Computed values

NiAs-type PtSb [P63/mmc] was studied in RPBE + Boltzmann transport with electron-phonon scattering (remark: the same calculation in r2SCAN missed its lab check on Hall coefficients for a constant mean free path), where its initial slope dρ_H/dB of the ordinary Hall resistivity for B ∥ a at 295 K (negative if electron-like) equals -1.04 ×10⁻¹⁰ m³/C, its low-field ordinary Hall coefficient R$_H$ at 295 K for B ∥ c equals -1.75 ×10⁻¹⁰ m³/C, its direction-averaged ordinary low-field Hall coefficient R$_H$ at 295 K (negative for electrons) equals -1.28 ×10⁻¹⁰ m³/C and its Hall mobility μ$_H$ limited by electron-phonon scattering (T = 295 K, from orientationally averaged quantities) equals 6.9 cm2/V·s.
Within rev-vdW-DF2, an ordered monolayer of the phosphonic acid C12H27O3P (R-PO(OH)2 → RPO3H* + ½ H2, R = dodecyl) on bare Ir(111) substrate (remark: not checked against measurements; a thicker slab probably binds a little more strongly; a small difference, which magnifies errors) is found to have a ΔE per added molecule (3.93 → 4.49 molecules/nm², ΔE < 0 favorable) of -1.6 eV and a ΔE per added molecule (4.49 → 5.24 molecules/nm², ΔE < 0 favorable) of -1.9 eV.
An O atom (bonded to 1 In, 1 Ga and 2 Zn at 1.83 to 2.61 Å) in InGaZnO$_4$ (amorphous, low density, 5.53 g/cm³) (defect-free, melt-quenched sample 7) was studied in LAK on r2SCAN geometries (remark: such values missed their lab check; a learned potential made the glass), where its C_Q(¹⁷O) equals 2.68 MHz.
The Ag$_{\mathrm{Sn}}$ defect in rutile SnO$_2$ [P4$_2$/mnm] (ground-state configuration in each charge state) was studied in r2SCAN meta-GGA (remark: not checked against measurements), where its Ω$_{rel}$ at q = 0 equals -0.6 Å³.
Within r2SCAN meta-GGA, the V$_{\mathrm{O}}$ defect in alpha-quartz SiO$_2$ [P3$_2$21] (q = 0) (remark: such values missed their lab check) is found to have an initial-state ΔBE(O 1s) vs. defect-free crystal (single atom at r = 3.5 Å from defect center) of -0.10 eV, an initial-state ΔE$_B$(O 1s), defective minus perfect crystal, for a single atom 3.6 Å from the defect centre (lower signed value of 2 site types there) of -0.10 eV, an O 1s BE(defective) − BE(pristine), initial state only, 3-atom mean for the higher-valued of 2 kinds of site at 3.6 Å from the defect centre of 0.06 eV and an initial-state ΔBE(O 1s) vs. defect-free crystal (single atom at r = 5.2 Å from defect center) of -0.06 eV.
Within LAK on r2SCAN geometries, an In atom (bonded to 5 O at 2.02 to 2.33 Å) in amorphous indium gallium zinc oxide with an atomic ratio of In:Ga:Zn = 1:3:2 (defect-free, melt-quenched sample 1) (remark: such values missed their lab check, which had only other elements; a learned potential made the glass) is found to have a ¹¹⁵In NQCC (C_Q) of -320 MHz.
Within scalar-relativistic ωB97M-V, the Ni–Au pair (neutral atoms, isolated) (lowest electronic state found, head-on collision, vs. center-of-mass energy) (remark: not checked against measurements) is found to have a distance of closest approach at 1000 eV of 0.657 angstrom and a distance of closest approach at 3000 eV of 0.4829 angstrom.
Within r2SCAN meta-GGA, an O atom (bonded to 1 In and 2 Ga; 3.76 Å from the defect) at an O vacancy holding two H (charge +2; as one H on metal and a hydroxyl; the missing O was bonded to 3 Ga; nearest metals Ga at 2.0 Å, Ga at 2.2 Å, Ga at 2.6 Å, Ga at 3.2 Å and Ga at 3.4 Å) in In-Ga-O in the amorphous phase (In:Ga at. ratio 1:5) (remark: not checked against measurements; a learned potential made the glass; without the cell's charged background, about 0.2 eV higher per unit of positive charge; with the core hole its sign may differ) is found to have an O 1s XPS binding energy shift (initial-state approximation) referenced to the mean of all O sites in the defect-free film of -0.31 eV and a defect-induced initial-state shift in the O 1s binding energy of the same atom of -0.07 eV.
Within harmonic transition-state theory on rev-vdW-DF2, the reaction Al(C2H5)(acac)* → Al(acac)* + C2H5* on Al/Co-terminated CoAl(110) (acac: acetylacetonate) (remark: this method missed its lab check on barriers; the program warned about an electronic state) is found to have a log10 of the forward rate constant in s⁻¹ at 200 °C of 6.3, a log10 of the forward rate constant in s⁻¹ at 300 °C of 7.8 and a log10 of the forward rate constant in s⁻¹ at 400 °C of 8.9.
Within r2SCAN+rVV10 on rev-vdW-DF2 geometries, an ordered monolayer of the carboxylic acid C19H38O2 (R-COOH → RCOO* + H*, R = octadecyl, H* on a surface anion) on pristine α-Al$_2$O$_3$(0001) (grafting density 3.41 molecules/nm², 2 per simulation cell) (remark: not checked against measurements) is found to have an energy of reaction per attached molecule starting from the unfunctionalised substrate and the gas (negative if downhill) of -3.83 eV.
the gas-phase dissociative electron attachment e⁻ + nOctSH → CH3CH2CH2CH2CH2CH2CH2CH2 + SH⁻ (parent molecule: 1-octanethiol) was studied in ωB97M-V//ωB97X-D3(BJ) (remark: not checked against measurements), where its thermodynamic threshold energy at 0 K equals 0.91 eV.
Within DFT (PBEsol), interstitial O at the asymmetric 33.6° grain boundary (-2 -13 5)/(-3 -3 2) (Σ33) in bcc Mo (site ranked 66 of 90 from the most stable by a learned potential, 0.72 solute atoms per nm²) (remark: not checked against measurements) is found to have a solute energy relative to that at its most favourable site in bulk Mo (negative values indicate a segregation tendency) of -0.57 eV.